With r2SCAN with half a core hole, we obtain for a hydroxyl's O at interstitial H (charge +1) in InGaZnO4 in the amorphous phase (remark: such values missed their lab check; a learned potential made the glass; some sites aren't minima in HSE06; some sites include a lasting rearrangement of the glass) a standard deviation (1σ) of the O K-edge absorption centroid shift over 61 sites of 0.21 eV, a ⟨ΔE_centroid⟩ (O K-edge XAS, same atom with defect minus without, mean over the 4 sites bonded to 1 Ga and 1 Zn) of 1.23 eV, a ⟨ΔE_centroid⟩ (O K-edge XAS, same atom with defect minus without, mean over the 7 sites bonded to 1 Ga and 2 Zn) of 1.26 eV, a ⟨ΔE_centroid⟩ (O K-edge XAS, same atom with defect minus without, mean over the 6 sites bonded to 2 In and 1 Ga) of 1.37 eV, a ⟨ΔE_centroid⟩ (O K-edge XAS, same atom with defect minus without, mean over the 4 sites bonded to 2 In and 1 Zn) of 1.36 eV and a shift of the centroid of the O K-edge absorption (relative to the same atom without the defect, mean over the 3 sites where it's bonded to 3 In) of 1.41 eV.
With r2SCAN+rVV10, we obtain for a rearranged form of amorphous SiO2 with OH, after adsorbing 0.7 HF per nm² (1.45 nm² cell) (remark: a rebuilt layer, which a real surface needn't reach; one patch of a glass that a learned potential made) a pre-modification mean Bader charge of surface O that becomes bonded to 1 added H of -1.69 e, a mean atoms-in-molecules (AIM) Bader charge after the modification for surface O having 1 added H in its coordination shell of -1.46 e, a mean d(O–Si) of intact back bonds, pre-modification, surface O receiving 1 added H of 1.637 Å and a mean bond distance from surface O carrying 1 added H to its back-bonded Si neighbours, intact bonds, after modification of 1.628 Å.